We ran r2SCAN+rVV10 on a surface F atom (bonded to H and Zn; 0.7 Å above the adsorbate-free surface's top heavy atom; one of 2 alike) beside reacted acetic acid (split into C2H3O2 (on Zn) and H (on F)) on fluorinated wurtzite ZnO(0001), with 5.6 bridging F per nm² (surface coverage 0.92 nm⁻²) (remark: the slab has an unscreened polarization field; other products may be lower) and found that its F-H bond distance is 1.15 Å and its F-Zn bond distance is 1.96 Å.